With HSE06, we obtain for PbCs2H4 [I4/mmm, #139] a lowest zone-center optical phonon frequency (negative if imaginary) of -1149 cm-1.
With MACE-MPA-0 (machine-learned potential), we obtain for ordered Mg0.5Zn0.5S0.25Te0.75 [Cm, #8] a lowest zone-center optical phonon frequency (negative if imaginary) of 43.13 cm-1.
With r²SCAN, we obtain for cubic CdF2 (uniaxial strain ε = -1.5% along [111]) a lowest zone-center optical phonon frequency (negative if imaginary) of 227.0 cm-1.
With r²SCAN, we obtain for AlGa2Co3 [P4/mmm, #123] a lowest zone-center optical phonon frequency (negative if imaginary) of 138.1 cm-1.
With HSE06+D3, we obtain for LuScSe2BrCl [Pmm2] (on the lattice of LuScS2BrCl) a lowest zone-center optical phonon frequency (negative if imaginary) of 43.78 cm-1.
With SOGGA, we obtain for ZnO [P42/mnm, #136] a lowest zone-center optical phonon frequency (negative if imaginary) of 29.42 cm-1.
With r²SCAN, we obtain for zinc-blende CdS [F-43m] (+0.5% biaxial strain in the (110) plane) a lowest zone-center optical phonon frequency (negative if imaginary) of 227.0 cm-1, a mean phonon thermal conductivity κph at a temperature of 300 K of 16.18 W/m-K and an average lattice thermal conductivity of the isotopically pure crystal at 300 K of 17.09 W/m-K. Measurements on unstrained CdS (P63mc) find a thermal conductivity of 15.9 W/(m K) (287 K).
With GGA-PBEsol, we obtain for B2PAs [P-4m2, #115] (at p = 16 GPa) a lowest zone-center optical phonon frequency (negative if imaginary) of 239.8 cm-1, a mean phonon thermal conductivity κph at a temperature of 300 K of 585.3 W/m-K, a phonon thermal conductivity κph in the plane normal to c at 300 K of 641.0 W/m-K, a κph ∥ c at 300 K of 473.8 W/m-K and an average lattice thermal conductivity of the isotopically pure crystal at 300 K of 651.1 W/m-K.
With SevenNet-l3i5+D3(BJ) (machine-learned potential), we obtain for In5PAs4 [I-4m2] (+2.4% biaxial strain in the (001) plane) a lowest zone-center optical phonon frequency (negative if imaginary) of 43.15 cm-1.
Calculations on CdAg2GeS4 [I-4, #82] with MACE-MPA-0 (machine-learned potential) yield a lowest zone-center optical phonon frequency (negative if imaginary) of 33.17 cm-1.
With LDA, we obtain for InSc3S6 [R3, #146] a lowest zone-center optical phonon frequency (negative if imaginary) of 86.59 cm-1.
With PET-OMAD-S (machine-learned potential), we obtain for Nb4Ti2N3 [Cm, #8] a lowest zone-center optical phonon frequency (negative if imaginary) of 128.1 cm-1.
Calculations on LiIn3Sb2Te2 [P-4m2] with GGA-PBEsol yield a lowest zone-center optical phonon frequency (negative if imaginary) of 31.65 cm-1.
With optB88-vdW, we obtain for TiNBr [R-3m, #166] (uniaxially strained by -3% along [11-20], zero transverse strain) a lowest zone-center optical phonon frequency (negative if imaginary) of 81.27 cm-1.
With MACE-MPA-0 (machine-learned potential), we obtain for Mo3Ta [Fm-3m, #225] a lowest zone-center optical phonon frequency (negative if imaginary) of 190.4 cm-1.
With GGA-PBEsol, we obtain for GaCu4Fe3 [P4/mmm, #123] (with the lattice vectors of Fe3Co4Ga) a lowest zone-center optical phonon frequency (negative if imaginary) of -70.03 cm-1.
Calculations on AlVO4 [F-43m] (+2% biaxial strain in the (001) plane) with HSE06 yield a lowest zone-center optical phonon frequency (negative if imaginary) of 55.91 cm-1.
Calculations on β-BeO (uniaxial strain ε = +2% along [110]) with HSE06 yield a lowest zone-center optical phonon frequency (negative if imaginary) of 196.9 cm-1.
Calculations on AlIn4N2Sb3 [R3m, #160] with SevenNet-l3i5 (machine-learned potential) yield a lowest zone-center optical phonon frequency (negative if imaginary) of 23.52 cm-1.
Calculations on ZrLuF6 [Fm-3m, #225] with r²SCAN yield a lowest zone-center optical phonon frequency (negative if imaginary) of 47.18 cm-1.
With PET-OMat-S (machine-learned potential), we obtain for In3Nb2HfTi6 [Cmmm, #65] (-1.2% (001) biaxial strain) a lowest zone-center optical phonon frequency (negative if imaginary) of 55.72 cm-1.
Calculations on Al4YMg [Immm, #71] with SevenNet-l3i5 (machine-learned potential) yield a lowest zone-center optical phonon frequency (negative if imaginary) of 28.89 cm-1.
With GGA-PBEsol, we obtain for BiLaCs2S4 [P2/m, #10] a lowest zone-center optical phonon frequency (negative if imaginary) of 32.15 cm-1, a one-third of the trace of the high-frequency dielectric tensor of 6.180 and a static refractive index n(0) averaged over directions of 2.486.
Calculations on ScAu2BO4 [I-4, #82] with SevenNet-0 (machine-learned potential) yield a lowest zone-center optical phonon frequency (negative if imaginary) of -77.67 cm-1.
Calculations on RhKSe2 [P-3m1, #164] with r²SCAN yield a lowest zone-center optical phonon frequency (negative if imaginary) of 100.8 cm-1, a mean phonon thermal conductivity κph at a temperature of 300 K of 7.454 W/m-K, a phonon thermal conductivity κph in the plane normal to c at 300 K of 9.785 W/m-K, a κph ∥ c at 300 K of 2.790 W/m-K and an average lattice thermal conductivity of the isotopically pure crystal at 300 K of 7.672 W/m-K.
With r²SCAN, we obtain for eskolaite (Cr2O3) (remark: not the ground state) a lowest zone-center optical phonon frequency (negative if imaginary) of 247.6 cm-1.
With r²SCAN, we obtain for Mo2TaSiC4 [P3m1, #156] a lowest zone-center optical phonon frequency (negative if imaginary) of 93.09 cm-1.
With HSE06, we obtain for AlAg5 [P4/mmm, #123] a lowest zone-center optical phonon frequency (negative if imaginary) of 56.84 cm-1.
With GGA-PBEsol, we obtain for TaRuAl [Imma] a lowest zone-center optical phonon frequency (negative if imaginary) of -80.20 cm-1.
With PET-OMat-S (machine-learned potential), we obtain for Sn4PbSeTe4 [I4mm, #107] a lowest zone-center optical phonon frequency (negative if imaginary) of -67.24 cm-1.
With GGA-PBEsol, we obtain for In4CsBr5 [I4/m, #87] (with the lattice vectors of CsIn4I5) a lowest zone-center optical phonon frequency (negative if imaginary) of -37.60 cm-1, a one-third of the trace of the high-frequency dielectric tensor of 4.256 and a static refractive index n(0) averaged over directions of 2.063.
With GGA-PBEsol, we obtain for InCuAgSc [F-43m, #216] (-2% (001) biaxial strain) a lowest zone-center optical phonon frequency (negative if imaginary) of 106.6 cm-1.